Simulation summary

[DFT-r2SCAN] beta-gallium sesquioxide, As interstitial defect, charge +5: on-site force constant of As (softest direction) = 31.3 eV/Å², on-site force constant of As (intermediate direction) = 32.1 eV/Å², on-site force constant of As (stiffest direction) = 44.1 eV/Å²